First-principles data

transition-state theory on rev-vdW-DF2//r²SCAN+rVV10 (no better than guessing on published processes) gives the initial uptake of RuO4 after the inhibitor benzenethiol (100 Pa; a full layer wherever it stays) on bare Cu(111) versus methylated amorphous SiO2 (SiOCH model) with 2.8 Si-CH3 per nm² and 1.4 OH per nm² (at 10 Pa precursor) (remark: this method missed its lab check on sticking probabilities; first steps on ideal surfaces, not a film's selectivity; one patch of a glass that a learned potential made; the slab may have a lower form; this approach missed its lab check on selectivity; uptake on SiOCH may be too low) a lg of the substrate-to-substrate uptake rate ratio, Cu(111) divided by SiOCH, T = 150 °C of 8.1 and a lg of the substrate-to-substrate uptake rate ratio, Cu(111) divided by SiOCH, T = 250 °C of 6.5.